Calculated properties

| Compound | Space group | System | Functional | Result |
|---|---|---|---|---|
| CsRbI2O6 | Pm | - | HSE06 | lowest photon energy hν with α ≥ 10 μm⁻¹ 4.915 eV; reflectance at 589 nm 8.123 %; index of refraction at 589 nm 1.797; imaginary part of the refractive index at 589 nm 0.000; index of refraction at 193 nm 1.966; imaginary part of the refractive index at 193 nm 0.621 |
| Nb$_{2}$Pt$_{2}$GeSi | Pmc2$_{1}$ | - | r2SCAN | mass per unit volume 11.99 g/cc; average nearest-neighbor distance 2.493 angstrom; a 3.850 angstrom; cell length b 7.486 angstrom; c-axis lattice parameter 6.504 angstrom; mean distance between the platinum site and the 4 closest atoms 2.470 angstrom |
| C7H7NO3Te | P-1 | - | N12 | theoretical E$_{g}$ (direct) 1.513 eV |
| GeSnTe$_{2}$ | P4/mmm | strained +3% in shear between [001] and [110] | HLE17 | reflectance at 589 nm 68.73 %; index of refraction at 589 nm 4.001; imaginary part of the refractive index at 589 nm 5.116; index of refraction at 193 nm 1.448; imaginary part of the refractive index at 193 nm 0.858 |
| HfTa$_{2}$VO$_{8}$ | C222 | - | SCAN | mean density of states in a window of roughly ±0.4 eV centred on E$_{F}$ 0.292 states/eV per atom; spin polarization ratio near the Fermi energy 83.38 %; max. atomic spin moment m$_{s}$ 2.410 μ_B |
| TaAs | I41md | +1% uniaxial strain along [100] | PBEsol+SOC | theoretical band gap 0.0 eV |
| Na$_{3}$Ba$_{3}$As$_{2}$Bi | P$\bar{6}$2m | - | BEEF-vdW | theoretical band gap 0.7 eV |
| TiWS2Se2 | P-3m1 | +1% biaxial strain in the (0001) plane | r²SCAN+D3(BJ) | a 3.341 angstrom; c-axis lattice parameter 25.02 angstrom; mass per unit volume 6.231 g/cc; average nearest-neighbor distance 2.465 angstrom; minimum distance from Ti to its nearest neighbors 2.409 angstrom; longest Ti bond length in the first coordination shell 2.556 angstrom |
| Co$_{2}$Pt$_{2}$Cu$_{3}$ | R3m | - | GAM | theoretical band gap 0.0 eV |
| BaAg$_{2}$Al | Cmcm | - | BEEF-vdW | volume 27 Å³ per atom |
| Mn5B2 | C2/c | +3% uniaxial strain along [010] | r2SCAN | volume 11 Å³ per atom |
| Ti$_{3}$Co$_{3}$Cu$_{4}$ | P3m1 | - | optPBE-vdW | net spin moment 0.5 μB per atom |